Calculated properties

* MnCoRuGe [F-43m]: r2SCAN formation energy -0.25 eV atom⁻¹
* C₇H₅AgN₂ [P2₁/c]: r²SCAN+rVV10 formation energy 0.04 eV atom⁻¹
* Au1 C2 Sb1 Zr4 [P6̄m2]: r2SCAN formation energy -0.83 eV atom⁻¹
* Ge2 Mg3 Pt1 Y3 [P6̄2m]: r2SCAN formation energy -0.92 eV atom⁻¹
* Bi1 O10 V5 [P1]: r²SCAN+U formation energy -2.34 eV atom⁻¹
* CeScH2Br4 [P-6m2]: r²SCAN+rVV10 formation energy -1.57 eV atom⁻¹
* I4 Pb1 Tl2 [C2/m]: r²SCAN+rVV10 formation energy -0.71 eV atom⁻¹
* F6 Ga1 In1 Rb2 [R3̄]: r2SCAN formation energy -2.77 eV atom⁻¹
* Ag1 Te3 Zn2 [Cc]: r²SCAN+rVV10 formation energy -0.30 eV atom⁻¹
* Cu2 Hf1 Se5 Sr2 [C2/m]: r2SCAN formation energy -1.45 eV atom⁻¹
* RaZnCm₂S₅ [I4/mcm]: r2SCAN formation energy -2.00 eV atom⁻¹
* CaMgPd2Al2 [P-3m1]: r2SCAN formation energy -0.68 eV atom⁻¹